Compound	Space group	Functional	Result
LaYMgO₄	#62	r2SCAN+rVV10	magnetic moment 0.0 μB per atom
V₉Cr₃Ni₄	#131	r2SCAN	density 7.10 g/cm³; energy above competing phases 37 meV/atom; cohesive energy 4.55 eV/atom; states at Fermi level 0.96 per eV per atom
Cr₂VO₅	#2	r2SCAN+U	density 4.87 g/cm³; energy above competing phases 12 meV/atom
ZnAl₂SnO₅	#12	r2SCAN+rVV10	formation energy -2.5 eV per atom